First-principles data

- H/Si(110) (H-capped everywhere but the reacting site), gain peak (mostly the Si-H stretch of SiH3 bonded to Si; the higher in wavenumber of 2 such) in the infrared difference spectrum (after less before, reacting groups only, field normal to the surface, 20 cm-1 line width) of the step SiH3CH3(g) → SiH3* + CH3* (at two bonded surface atoms (bare Si and bare Si)), cell area 1.3 nm²: r²SCAN+rVV10 (remark: not checked against measurements; the product may have lower forms) per-cell gain in infrared absorption intensity, given as that of one equally tall line 1.2 km/mol
- α-cristobalite SiO2(101) surface with 4.9 single silanol groups per nm², gain peak (mostly the O-H stretch of hydrogen-bonded OH bonded to Si) in the infrared difference spectrum (after less before, reacting groups only, field normal to the surface, 20 cm-1 line width) of the step O-HfCl(OH)2* + H2O → O-Hf(OH)3* + HCl (earlier: HfCl4 binds at O-H and loses Cl as HCl, then H2O replaces the grafted group's Cl with OH, releasing HCl (twice)), cell area 1.6 nm²: r²SCAN+rVV10 (remark: not checked against measurements; the product may have lower forms) per-cell gain in infrared absorption intensity, given as that of one equally tall line 190 km/mol